Computed values

Compound, Symmetry, Case, Functional, Remark, Result
LiFeAs, P4/nmm, -, r2SCAN, -, average DOS within approximately ±0.4 eV of the Fermi level 0.555 states/eV per atom; spin polarisation near the Fermi level 5.20 %; largest single-site spin moment (m_max) 2.152 μ_B
HfZr2Se6, No. 148, -, LDA, doubtful: it includes the strain energy of another functional's geometry, enthalpy of formation -1.34 eV per atom
L11 PtCu, -, "neutral Cu antisite on the Pt site (Cu(Pt)), 32-site supercell, μ_Cu at the Cu-rich limit", PBEsol, doubtful: it includes the strain energy of another functional's geometry, formation enthalpy 0.22 eV
1T-tantalum disulfide, No. 164, "Sc substituting for Ta (Sc(Ta)), 11.1% Sc-doped", r2SCAN+D3(BJ), -, average DOS within approximately ±0.4 eV of the Fermi level 0.406 states/eV per atom